| Crystal | Case | Theory | Remark | Result |
|---|---|---|---|---|
| CHNC(CH3)NC/Ni(111) adsorption system | - | rev-vdW-DF2 | - | shortest adsorbate-to-substrate C–Ni bond distance 1.85 Å; shortest adsorbate-to-substrate N–Ni bond distance 1.88 Å; max. C-N bond length (adsorbate) 1.36 Å; C–C bond length in the adsorbate 1.49 Å |
| CH3N(C)CH2CH2NCH3 adsorbed on Al/Ni-terminated NiAl(110) | - | rev-vdW-DF2 | - | shortest adsorbate-to-substrate C–Ni bond distance 1.92 Å; shortest adsorbate-to-substrate C–Al bond distance 2.25 Å; shortest adsorbate-to-substrate N–Al bond distance 1.94 Å; shortest adsorbate-to-substrate N–Ni bond distance 2.22 Å; max. C-N bond length (adsorbate) 1.47 Å; C–C bond length in the adsorbate 1.57 Å |
| CH3CH(CH3)NC(CH3)NC(CH2)CH3 adsorbed on Ni-terminated δ-Ni2Si(100) (axes b < a < c) | - | rev-vdW-DF2 | - | shortest adsorbate-to-substrate C–Ni bond distance 2.07 Å; shortest adsorbate-to-substrate N–Si bond distance 1.83 Å; shortest adsorbate-to-substrate N–Ni bond distance 1.92 Å; largest C-C bond length inside the adsorbate 1.53 Å; max. C-N bond length (adsorbate) 1.48 Å |
| dicobalt hexacarbonyl tert-butylacetylene adsorbed on bare NiSi(010), in the setting Pnma, whose b is the shortest axis | coverage 0.44 per nm², intact | vdW-DF2 | may include a relaxation of the slab itself; partly dissociated, with a bond stretched by over 18%; the thin slab distorts; the surface is metastable, as it has a lower form; a bond of the surface opens | shortest C(adsorbate)-Ni(surface) bond length 1.95 Å |